formula  space group  system  method  remark  nearest-neighbor Li-O distance (charge state -1) [Å]
hafnium zirconate (HfZrO4)  P21  interstitial Li (Li_i), ordered alloy  DD-RSH-CAM  this charge state isn't settled  1.80